Computed values

formula & space group & functional & remark & electron effective mass [m0] \\
\hline
rhombohedral Pb$_{4}$SnS$_{4}$Se & R3m, No. 160 & DFT (r2SCAN) & doubtful & 0.15 \\
monoclinic Cu$_{2}$HgGeS$_{3}$Te & Cm, No. 8 & r2SCAN+D3(BJ) & doubtful: the gap is so narrow that the bands may be inverted & 0.07 \\